| crystal | symmetry | functional | remark | excess enthalpy over a mechanical mixture of P6̄2m Y₃Au₅ and P6̄2m Lu₃Au₅ [meV per atom] |
|---|---|---|---|---|
| YLu₂Au₅ | Amm2, #38 | PET-OMAD-S (machine-learned potential) | doubtful: the cell and its end members may not have kept one structure | 1.298 |